Simulation summary

Q: What does r2SCAN+rVV10 give for Sb substituting for Ta in TaSnSe4 (P-3m1) (1 in 4)?
A: The density of states within about 0.4 eV of the Fermi energy is 0.218 states/eV per atom.

Task: estimate the AM05 result for Ge4SnC3 (P3m1).
Answer: density of states within about 0.4 eV of the Fermi energy 0.174 states/eV per atom

Task: estimate the PBE result for the Ag_Au defect in Mg5Au (R32) (1 in 4) (remark: doubtful).
Answer: density of states within about 0.4 eV of the Fermi energy 0.332 states/eV per atom

Q: What does LAK give for MoReS2Te2 (Imm2)?
A: The density of states within about 0.4 eV of the Fermi energy is 0.389 states/eV per atom.